crystal; symmetry; method; d(log moment)/d(log volume); bulk modulus −V(∂P/∂V) [GPa]
HfTi5Rh6; #71; r2SCAN meta-GGA; 2.81; 198